First-principles data

Crystal & Space group & Case & Functional & Remark & Result \\
\hline
Mn2Co21B6 & Fm-3m & - & PET-OMat-S (machine-learned potential) & - & E$_{form}$ -0.18 eV atom⁻¹ \\
BeCuAgCl4 & I-4 & - & DFT-r2SCAN & - & bulk modulus B$_{0}$ 25 GPa \\
YZnGa2 & P4/mmm & neutral Ga-on-Zn antisite, 32-atom cell, from the pure elements & DFT-PBEsol & - & energy of formation -0.38 eV \\
Sc3Ir2In3 & P-62m & neutral Sc vacancy, 24-atom cell, from the pure elements & DFT-HSE06 & doubtful: it includes the strain energy of another functional's geometry & energy of formation 4.19 eV \\
Hg$_{2}$MgS$_{3}$ & Imm2 & (010) surface plane, film 12.3 angstroms in thickness & DFT-PBEsol & - & ionization energy 6.05 eV \\
Al$_{2}$Cu$_{2}$Pt & P3m1 & (11$\bar{2}$0) surface plane, film 8.1 angstroms in thickness & HISS+SOC & - & electronic density of states near the Fermi level (within about 0.2 eV) 0.334 states/eV per atom \\
CrPd14Te & P4/mmm & neutral Te-on-Pd antisite (site 1 of 5), 32-atom cell, from the pure elements & rMS-RPBEl & doubtful: it includes the strain energy of another functional's geometry & energy of formation -1.09 eV \\
Co$_{4}$CuO$_{8}$Pt$_{3}$ & R$\bar{3}$m & - & PET-OMAD-S (machine-learned potential) & - & bulk modulus B$_{0}$ 241 GPa \\